First-principles data

AlGa2PAs2 [P3m1], Se(As) defect (next to 4 Ga), 1 of 8 replaced
functional: DFT (PBEsol)
remark: doubtful: it includes the strain energy of another functional's geometry
substitution energy: 0.33 eV

IrSnO4 (110) [I4_1md], film 4.6 angstroms in thickness
functional: DFT (PBE)
remark: doubtful: it includes the strain energy of another functional's geometry
surface energy: 1.24 J m-2

W2CdZn5N8 [P1]
functional: PET-OMat-S (machine-learned potential)
bulk modulus: 131 GPa

Y4Bi3Sb [Pm-3m]
functional: r2SCAN meta-GGA
θ_D from elastic constants: 236.5 K

InSn (010) [C2/m], film 8.4 angstroms in thickness
functional: DFT (PBEsol)
theoretical electronic band gap: 0.00 eV
experiment: bulk InSn (phase not stated): band gap 0 eV (a metal, no gap)

W2TaN3 [R32], +2% biaxial strain in the (0001) plane
functional: DFT (PBEsol)
electronic DOS in a window of about ±0.4 eV centered on the Fermi energy: 0.465 states/eV per atom

CuSrOS [Pm], Se(S) defect (next to 1 Cu), 1 of 8 replaced
functional: AM05
remark: doubtful: it includes the strain energy of another functional's geometry
substitution energy: 0.28 eV

PdAg2O2 (010) [Immm], film 9.1 angstroms in thickness
functional: r2SCAN meta-GGA
work function φ: 4.94 eV